{"compound": "WVS3Se", "space_group": "P3m1", "method": "PBE+D3(BJ)", "cell volume per atom [A^3/atom]": 17.6}
{"compound": "R8 Si", "space_group": "R-3", "system": "-1% biaxial strain in the (0001) plane", "method": "spline MEAM (force field)", "remark": "doubtful: this method may have relaxed the cell to another structure than the given one", "strain energy [meV atom⁻¹]": 4.103, "mean biaxial stress (tension positive) [GPa]": -3.784}